DFT results

| Compound | Space group | System | Theory | Remark | Result |
|---|---|---|---|---|---|
| CdMnAsCl | #160 | -2% (10-10) biaxial strain | DFT (PBE) | not the ground state; doubtful | D(E) averaged from about 0.2 eV below to about 0.2 eV above E_F 0.381 states/eV per atom; spin polarisation in the vicinity of the Fermi level -42.11 % |
| BaCaTi2O6 | Cmcm | on the lattice of SrCaTi2O6 | HSEsol | - | calculated minimum direct energy gap 3.421 eV |
| InGa2Al3Sb6 (indium gallium aluminum antimonide) | #6 | - | PET-OMat-S+D3(BJ) (machine-learned potential) | - | G_VRH 26.42 GPa; Young's modulus (Voigt–Reuss–Hill average) 67.50 GPa |
| ordered SrTi0.5Zr0.5O3 | #123 | - | DFT (PBEsol) | - | lattice constant a 4.032 angstrom; cell length c 7.997 angstrom; density ρ 5.241 g cm⁻³; mean distance to the closest neighbouring atom 2.132 angstrom |